HISS predicts that the Ga_Si defect near the interface of Si$_3$N$_4$ with the polar faces of Al$_{0.25}$Ga$_{0.75}$N (2.8 Å into the amorphous Si3N4 from interface 2, the N face, (000-1), of Al0.25Ga0.75N against Si3N4, at a site bonded to 4 N) (remark: one site in one model; a metastable level in HSE06; involves a charge at which the stack's own anions bond to each other; not converged with the cell's size; the same calculation in HSE06 missed its lab check) has a +1/0 trap level above the Al$_{0.25}$Ga$_{0.75}$N valence band edge of 2.58 eV.